## NaAgO2 (100) (C2/m, monoclinic), thickness t = 8.4 Å
MACE-MPA-0 (machine-learned potential) results
surface energy per unit area: 0.25 J m⁻²

## Ba2N (11-20) (R-3m, rhombohedral), thickness t = 9.8 Å
MACE-MPA-0 (machine-learned potential) results
surface energy per unit area: 0.25 J m⁻²

## Zr3C2N (10-10) (P-31m, trigonal), thickness t = 4.9 Å
PBEsol results
surface energy per unit area: 2.95 J m⁻²

## CoSbS (001) (P213, cubic), thickness t = 5.8 Å
PET-OMat-S (machine-learned potential) results
surface energy per unit area: 0.72 J m⁻²

## rock-salt ScN (001), thickness t = 15.8 Å
r²SCAN results
surface energy per unit area: 1.37 J m⁻²

## B2 LiHg (110), thickness t = 4.6 Å
LDA results
surface energy per unit area: 0.71 J m⁻²

## BaCaF4 (11-20) (R-3m, rhombohedral), thickness t = 4.1 Å
PET-MAD-S 1.6+D3(BJ) (machine-learned potential) results
surface energy per unit area: 0.51 J m⁻²

## CdZnS2 (11-20) (P3m1, trigonal), thickness t = 3.9 Å
PBEsol results
surface energy per unit area: 0.33 J m⁻²